Relaxed structures from a DFT study of the reaction Rh(MeCp)(chd)* + O* → Rh(chd)* + cyclo[C(CH3)(O)CHCHCHCH]* on Rh(211) precovered with 7.9 O per nm²

They can include metastable forms and reference structures, such as a clean host or a free molecule. Learned potentials proposed many of the starting structures, and made any amorphous part.

A slab (O14Rh120), relaxed in rev-vdW-DF2 with the first 60 atoms held:
134
Lattice="13.4753 0 0 -2.6951 13.2031 0 0 0 30" pbc="T T F"
Rh 6.738 0 6
Rh -0.27 1.32 6
Rh 6.199 2.641 6
Rh -0.808 3.961 6
Rh 5.66 5.281 6
Rh -1.347 6.601 6
Rh 5.121 7.922 6
Rh -1.887 9.242 6
Rh 4.582 10.562 6
Rh -2.426 11.883 6
Rh 2.156 0.44 6.778
Rh 8.624 1.76 6.778
Rh 1.617 3.081 6.778
Rh 8.085 4.401 6.778
Rh 1.078 5.721 6.778
Rh 7.546 7.042 6.778
Rh 0.539 8.362 6.778
Rh 7.007 9.682 6.778
Rh 0 11.002 6.778
Rh 6.468 12.323 6.778
Rh 11.05 0.88 7.556
Rh 4.043 2.2 7.556
Rh 10.511 3.521 7.556
Rh 3.504 4.841 7.556
Rh 9.972 6.161 7.556
Rh 2.965 7.482 7.556
Rh 9.433 8.802 7.556
Rh 2.426 10.122 7.556
Rh 8.894 11.443 7.556
Rh 1.887 12.763 7.556
Rh 0 0 8.334
Rh 6.468 1.32 8.334
Rh -0.539 2.641 8.334
Rh 5.929 3.961 8.334
Rh -1.078 5.281 8.334
Rh 5.39 6.601 8.334
Rh -1.617 7.922 8.334
Rh 4.851 9.242 8.334
Rh -2.156 10.562 8.334
Rh 4.312 11.883 8.334
Rh 8.894 0.44 9.112
Rh 1.887 1.76 9.112
Rh 8.355 3.081 9.112
Rh 1.347 4.401 9.112
Rh 7.816 5.721 9.112
Rh 0.808 7.042 9.112
Rh 7.277 8.362 9.112
Rh 0.27 9.682 9.112
Rh 6.738 11.002 9.112
Rh -0.269 12.323 9.112
Rh 4.312 0.88 9.89
Rh 10.78 2.2 9.89
Rh 3.773 3.521 9.89
Rh 10.241 4.841 9.89
Rh 3.234 6.161 9.89
Rh 9.702 7.482 9.89
Rh 2.695 8.802 9.89
Rh 9.163 10.122 9.89
Rh 2.156 11.443 9.89
Rh 8.624 12.763 9.89
Rh -0.27 1.327 10.634
Rh 12.664 3.968 10.634
Rh 12.126 6.595 10.645
Rh -1.882 9.236 10.645
Rh -2.418 11.883 10.614
Rh 6.174 2.638 10.692
Rh 5.648 5.283 10.679
Rh 5.114 7.92 10.675
Rh 4.561 10.556 10.686
Rh 4.024 13.198 10.689
Rh 2.136 0.432 11.41
Rh 8.613 1.757 11.373
Rh 1.597 3.073 11.402
Rh 8.056 4.409 11.396
Rh 1.06 5.72 11.405
Rh 7.525 7.041 11.432
Rh 0.52 8.361 11.408
Rh 6.999 9.669 11.398
Rh -0.014 11.001 11.411
Rh 6.461 12.319 11.377
Rh 11.038 0.876 12.159
Rh 4.028 2.196 12.166
Rh 10.47 3.531 12.172
Rh 3.467 4.836 12.173
Rh 9.947 6.168 12.175
Rh 2.94 7.48 12.172
Rh 9.438 8.795 12.162
Rh 2.418 10.123 12.168
Rh 8.887 11.426 12.165
Rh 1.875 12.759 12.168
Rh 12.912 2.579 12.999
Rh 11.801 7.958 13.039
Rh 11.305 10.564 12.986
Rh 10.762 13.194 12.983
Rh 12.321 5.25 13.105
Rh 6.381 1.298 13.184
Rh 5.84 3.941 13.163
Rh 5.306 6.596 13.155
Rh 4.782 9.246 13.16
Rh 4.237 11.877 13.184
Rh 1.778 1.7 13.727
Rh 8.404 3.058 13.742
Rh 0.16 9.687 13.726
Rh -0.425 12.286 13.74
Rh 8.997 0.452 13.781
Rh 1.272 4.354 13.805
Rh 0.75 7.052 13.792
Rh 6.833 11.051 13.76
Rh 7.855 5.735 13.852
Rh 7.363 8.42 13.862
Rh 10.742 2.184 14.421
Rh 8.654 12.782 14.399
O 7.253 0.11 14.548
Rh 4.162 0.839 14.539
O 6.67 2.74 14.543
Rh 3.649 3.471 14.54
O -0.568 3.89 14.501
Rh 10.173 4.763 14.495
O 6.057 5.37 14.526
Rh 3.133 6.136 14.538
O -1.091 6.743 14.491
O 5.565 8.025 14.516
Rh 2.589 8.802 14.544
Rh 9.245 10.223 14.457
O 5.094 10.676 14.536
Rh 2.015 11.427 14.539
Rh 9.711 7.512 14.569
O 2.796 1.937 15.437
O 1.194 9.876 15.429
O 0.619 12.501 15.425
O 2.384 4.608 15.502
O 1.861 7.263 15.501
O 8.529 8.806 15.541
O 9.031 5.891 15.558
